An O atom (bonded to 1 In and 3 Zn; 3.26 Å from the defect) at interstitial H (charge -1; as H on metal; nearest metals Zn at 1.7 Å, In at 1.8 Å, Ga at 3.0 Å, Zn at 3.0 Å and Ga at 3.5 Å) in amorphous InGaZnO4 (cooled at 270 K/ps) was studied in LAK on r2SCAN geometries (remark: such values missed their lab check; a learned potential made the glass; usually not the lowest form at this charge), where its C_Q(¹⁷O) equals 3.34 MHz.
the displacement of H2O from [Co(NH3)(H2O)5]³⁺ by NH3 to form [Co(NH3)2(H2O)4]³⁺ in aqueous solution was studied in PBE0-D3(BJ)/SMD//B3LYP-D4 with no outer waters (remark: the same calculation in ωB97M-V/SMD missed its lab check; the method's mean absolute error on like measurements is 8.8 log units), where its log10 of the stability constant at 25 °C equals 12.0.